First-principles data

When the reaction OH* + APTES → C9H22NO3Si* + H2O (APTES = (3-aminopropyl)triethoxysilane) on a-SiO2 with an OH site density of 4.1 sites/nm² (1.45 nm² supercell, gas pressure 10 Pa) is calculated with transition-state theory on r2SCAN+rVV10 (remark: this method missed its lab check on sticking probabilities; a lower path may exist; one patch of a glass that a learned potential made; the slab has a lower form; with estimated vibrations), the log10 of the net rate per site in s⁻¹, ignoring competing reactions (150 °C) is -6.9, the log10 of the net rate per site in s⁻¹, ignoring competing reactions (250 °C) is -4.6, the log10 of the net rate per site in s⁻¹, ignoring competing reactions (350 °C) is -4.6 and the log10 of the net rate per site in s⁻¹, ignoring competing reactions (450 °C) is -4.6.